DyZnPO(10-11) surface in R-3m, outermost layer Zn, subsurface P and O, from the bulk band edges by HSE06 (remark: 4f levels left out) => electron affinity (EA) 2.1 eV
La2Si3O9 in C2/m, (001) surface, ending in half a plane of O over 2 O and Si by r2SCAN => surface formation energy 1.0 J m-2